| formula | symmetry | case | theory | result |
|---|---|---|---|---|
| α-Zn2V2O7 | C2/c | -1.5% uniaxial strain along [001], other dimensions held | DFT (r2SCAN) | strain energy per atom 1.445 meV atom⁻¹; applied uniaxial stress (σ > 0 for tension) -2.335 GPa |
| SnZnSeTe | Pm | - | hybrid DFT (HSE06) | transverse sound velocity vt of the polycrystalline aggregate 1.565 km/s; Debye temperature derived from elastic moduli 164.0 K |